DFT results

At the DFT-PBEsol level, FePt₃ [I4/mmm] shows a magnetic moment of 0.94 μ_B/atom. When FePt3 (disordered, Fm-3m) is measured, the saturation moment per atom is 1 μB (disordered by plastic deformation, 24.9 at.% Fe). According to PBEsol+DMFT, CoSnO₃ (cobalt metastannate) [R-3] (-3% uniaxial strain along [0001]) has a maximum PM-phase persistent d-shell moment of 2.884 μB and a largest instantaneous d-shell magnetic moment of 2.906 μB. At the DFT (LDA) level, Fe2CuPdTe8 [C2/m] (remark: doubtful: it includes the strain energy of another functional's geometry) shows a ΔHf of -0.19 eV/atom. According to r²SCAN+rVV10+SOC, Mg4Pt2PdIn [R-3m] (on the lattice of Mg4Pt2PdAg) has an average DOS within approximately ±0.2 eV of the Fermi level of 0.263 states/eV per atom. According to DFT-r2SCAN, Sr2GeO2Te2 [C2/m] (at 3 GPa) has a directionally averaged hole effective mass (harmonic mean) of 0.360 m_e. According to vdW-DF-cx, CdCoF₅ [Immm] (+3.6% shear strain between [010] and [001]) has a magnetic moment of 0.50 μ_B/atom. According to PET-MAD-S 1.6 (machine-learned potential), ordered Ge₀.₅Sn₀.₅TaC [I-4m2] (remark: doubtful: it relaxed to a cell whose proportions differ from the given one's by over 8%) has a volume of 17.8 A^3/atom. According to revTPSS, Pb3Ti2SnO9 [Cm] (-4.5% uniaxial strain along [001], other dimensions held) has a directionally averaged hole effective mass (harmonic mean) of 0.535 m_e. At the r²SCAN+D3(BJ) level, C4N5Se3 [P-1] (-2% biaxial strain in the (001) plane) shows a distance from C to its farthest first-shell neighbor of 1.464 Å and a lattice strain perpendicular to the (001) planes of 1.192 %. At the PET-MAD-S 1.6 (machine-learned potential) level, Nb₆CuAsP [P-6] shows a volume of 16.5 A^3/atom. At the DFT (LDA) level, 1T-vanadium disulfide shows a volume of 15.6 A^3/atom. According to optB88-vdW, ordered ZrSe₁.₆Te₀.₄ [P3m1] (-2% biaxial strain in the (0001) plane) has an average DOS within approximately ±0.4 eV of the Fermi level of 0.228 states/eV per atom. According to DFT-r2SCAN, zircon-type lutetium orthovanadate [I4₁/amd] has a C33 of 328.4 GPa, a C44 of 49.99 GPa, a VRH Poisson's ratio of 0.332, a longitudinal sound velocity vl (polycrystalline) of 6.019 km/s, a vt (polycrystal) of 3.016 km/s and a θD^el of 430.1 K. According to DFT-r2SCAN, MoAu₅ [P-62m] (-1% biaxial strain in the (0001) plane) has an average DOS within approximately ±0.2 eV of the Fermi level of 0.373 states/eV per atom, a spin polarization near the Fermi level of 6.92 %, a maximum local spin moment of 1.031 μB, a strain energy of 3.020 meV atom⁻¹ and a ⟨σ∥⟩ (tension positive) of -3.142 GPa. According to rev-vdW-DF2, Ti₄MnSe₈ [R-3m] has a magnetic moment of 0.36 μ_B/atom. At the PET-OMat-S (machine-learned potential) level, ZrW2VSi4 [C2/m] shows a ΔHf of -0.09 eV/atom.